Computed values

Q: What does r²SCAN+rVV10 give for a surface Ga atom (bonded to 3 N, and to S of the adsorbate; 0.1 Å below the adsorbate-free surface's top heavy atom) beside intact adsorbed EtSH on bare GaN(10-10) (coverage 1.01 per nm²) (remark: at best metastable, as a reacted form is lower)?
A: The minimum bond distance r_min(Ga–N) is 1.85 angstrom, the maximum Ga–N bond length is 1.94 angstrom and the length of the Ga-S bond to the adsorbed species is 2.46 angstrom.